DFT results

MnFe4Pt2Ni [P2/m], Pmmm ordering by r²SCAN → density of electronic states g(E) within roughly 0.4 eV on either side of the Fermi level 0.618 states/eV per atom, spin polarisation near the Fermi level -54.32 %, largest atomic spin magnetic moment 3.853 Bohr magnetons
MgFe2Pd9 [I4/mmm] by r²SCAN → density of electronic states g(E) within roughly 0.4 eV on either side of the Fermi level 0.700 states/eV per atom, spin polarisation near the Fermi level -27.62 %, largest atomic spin magnetic moment 3.570 Bohr magnetons
TaW2SnS8 [P3m1], +3% [11-20] uniaxial strain by r2SCAN+D3(BJ) → density of electronic states g(E) within roughly 0.4 eV on either side of the Fermi level 0.200 states/eV per atom, elastic strain energy 9.727 meV per atom, stress along the uniaxial loading direction (positive for tension) 5.324 GPa
TaB12 [Fm-3m] by HSE → density of electronic states g(E) within roughly 0.4 eV on either side of the Fermi level 0.105 states/eV per atom